BiAsSe3 (space group R3m), pressurized to 2 GPa by MACE-MPA-0+D3(BJ) (machine-learned potential) → atomic volume 24.2 Å³ per atom
Mg4P6As12S (space group I-43m) by r²SCAN → atomic volume 26.0 Å³ per atom